| Compound | Space group | Method | Remark | Formation energy per atom [eV atom⁻¹] |
|---|---|---|---|---|
| VPt4Si5 | P3m1 | SCAN+rVV10 | - | -0.67 |
| Ba$_{2}$OsP$_{2}$ | I4/mmm, no. 139 | DFT (LDA) | doubtful: it includes the strain energy of another functional's geometry | -0.34 |
| ZrCoSn | P$\bar{6}$2m, no. 189 | OFR2 | doubtful: it includes the strain energy of another functional's geometry | -0.50 |
| Ag$_{8}$In$_{2}$SnPbSb$_{4}$ | Cmmm, no. 65 | DFT (LDA) | - | 0.21 |
| Ba$_{2}$FeH$_{6}$ | Fm$\bar{3}$m, no. 225 | PET-OMat-S (machine-learned potential) | - | -0.47 |
| InSnBi | I4mm, no. 107 | PET-OMat-S (machine-learned potential) | - | 0.04 |
| copper metavanadate | Amm2, no. 38 | DFT-HSE06 | - | -2.00 |
| Mg$_{3}$Be$_{4}$STe$_{6}$ | R3m, no. 160 | DFT-PBEsol | - | -0.57 |
| La$_{2}$YIn$_{3}$S$_{6}$ | C2/m, no. 12 | DFT (LDA) | doubtful: it includes the strain energy of another functional's geometry | -1.46 |
| ZrGe2 | P4/nmm | rSCAN | - | -0.39 |
| TaCo$_{2}$Al$_{5}$ | I4/mmm, no. 139 | MS-PBEl | - | -0.46 |
| LiZnInSe$_{3}$ | Cm, no. 8 | WC | doubtful: it includes the strain energy of another functional's geometry | -0.77 |
| BaSe$_{2}$Te | P$\bar{4}$2$_{1}$m, no. 113 | DFT-PBEsol | - | -1.11 |
| Ba$_{4}$Pd$_{4}$Li$_{3}$CuZn$_{4}$ | R3m, no. 160 | AM05 | doubtful: it includes the strain energy of another functional's geometry | -0.33 |
| LiO$_{2}$Cl | Cmcm, no. 63 | DFT-HSE06 | doubtful: it relaxed to a cell whose proportions differ from the given one's by over 8% | -0.71 |
| Ba2AlNbO6 | Fm-3m | DFT-r2SCAN | doubtful: it includes the strain energy of another functional's geometry | -3.20 |